- Sb_1 on Ag(111): r²SCAN+rVV10 (remark: this method missed its lab check on barriers) minimum activation energy for surface diffusion by hopping 0.066 eV
- the gas-phase reaction AlH3 → AlH + H2: RPBE//PBE0-D3(BJ) (remark: the same calculation in ωB97M-V missed its lab check on main-group barriers) ΔH‡(298 K), single step 231.1 kJ/mol